ordered CdSe₀.₅Te₀.₅ [R3m], (0001)-plane biaxial strain: +2%, cell clamped out of plane | GGA-PBE | mean nearest-neighbour distance 2.761 angstrom | shortest bond length from Cd to its first coordination sphere 2.701 angstrom | longest Cd bond length in the first coordination shell 2.887 angstrom
B₂CoFe₂Pd [Cm], lattice parameters set to Fe₂CoNiB₂ values | GGA-PBEsol | mean nearest-neighbour distance 2.066 angstrom | mean distance between the palladium site and the 15 closest atoms 2.456 angstrom
ordered Ga₀.₅Al₀.₅P [P3m1], +1.5% strain along [11-20], no Poisson relaxation | GGA-PBE | mean nearest-neighbour distance 2.389 angstrom | shortest bond length from Al to its first coordination sphere 2.386 angstrom | longest Al bond length in the first coordination shell 2.397 angstrom
Ga₈Y₃ [Immm], lattice parameters set to Ca₃Ga₈ values | r2SCAN meta-GGA | mean nearest-neighbour distance 2.690 angstrom | d_avg (Y site to first-shell neighbours) 3.301 angstrom
CaCl₅Ti [C2/c], +1.5% strain along [001], no Poisson relaxation | GGA-PBEsol | mean nearest-neighbour distance 2.429 angstrom | shortest bond length from Ti to its first coordination sphere 2.337 angstrom | longest Ti bond length in the first coordination shell 2.442 angstrom
AlRu₂W [Fm-3m], lattice parameters set to WFe₂Al values | GGA-PBE | mean nearest-neighbour distance 2.534 angstrom | mean distance between the ruthenium site and the 8 closest atoms 2.534 angstrom
C₆GeSi₅ [P3m1], lattice parameters set to SnSi₅C₆ values | DFT-LDA | mean nearest-neighbour distance 1.923 angstrom | mean distance between the germanium site and the 4 closest atoms 1.968 angstrom
InScN2 [C2/m], on the lattice of YScN2 | GGA-PBE | mean nearest-neighbour distance 2.329 angstrom | mean distance between the indium site and the 6 closest atoms 2.390 angstrom